CoRhP(100) in P4/nmm, #129, thickness t = 3.5 Å | r2SCAN meta-GGA | computed band gap 0.00 eV
Ra2SH2 in I4/mmm | DFT (PBEsol) | computed band gap 2.06 eV
MoTiSi(001) in Pnma, #62, thickness t = 12.0 Å | HSE06 hybrid DFT | computed band gap 0.00 eV
MoTi3C3N in R3m, #160 | HSE12s | computed band gap 0.00 eV
CGeSi3 in Imm2 | DFT-LDA | computed band gap 0.00 eV
TlCsO2(11-20) in R-3m, #166, thickness t = 7.1 Å | HSE06 hybrid DFT | computed band gap 2.98 eV
Al2Au2Sr, (100) slab, thickness ≈ 9 Å, indices referred to the ordered cell, In substituted for the outermost Al | r2SCAN meta-GGA | computed band gap 0.00 eV
HgPb2O2Cl2 in C2/m, #12 | HSE03 | computed band gap 2.99 eV
AuBa2(100) in I4/mcm, #140, thickness t = 15.7 Å | r2SCAN meta-GGA | computed band gap 0.00 eV
Au3InSb2 in Cmcm | r2SCAN meta-GGA | computed band gap 0.00 eV
ScInN2 in P3m1 | HSE06 hybrid DFT | computed band gap 2.18 eV
ZnCu6Ni in P4/mmm, #123 | HSE06 hybrid DFT | computed band gap 0.00 eV
V2KBr6 in P-31m, #162 | DFT-LDA | computed band gap 0.00 eV
In3Se2S2(001) in C2/m, #12, thickness t = 6.6 Å | HSE06 hybrid DFT | computed band gap 0.00 eV
Cs4CuAgAs2 in C2/m | SCAN | computed band gap 1.25 eV
TaMoS3Te in P2/m, sheet, 3 layers | HSE06 hybrid DFT | computed band gap 0.00 eV
Zn2Ag3La(10-10) in P63/mmc, #194, thickness t = 7.9 Å | r2SCAN meta-GGA | computed band gap 0.00 eV
Sn2Pb2SSe3(110) in P4mm, #99, thickness t = 6.0 Å | sX-LDA | computed band gap 1.25 eV
Ce6Ge3Br4Cl2 in C2/m, #12 | rev-vdW-DF2 | computed band gap 0.00 eV
AuCu4MgZn3 in Fmm2 | WC | computed band gap 0.00 eV
alpha-HgNa(001), thickness t = 7.7 Å | DFT-LDA | computed band gap 0.00 eV
WU2 in I4/mmm, #139 | HSE06 hybrid DFT | computed band gap 0.00 eV
Sc2O3 (scandium oxide) in R-3c, #167 | r2SCAN meta-GGA | computed band gap 4.73 eV [experimental value: Sc2O3 (Ia-3): band gap 6.0 eV (approximate)]
ZrSiTe in P4/nmm, sheet, 1 layer | r2SCAN+D3(BJ) | computed band gap 0.00 eV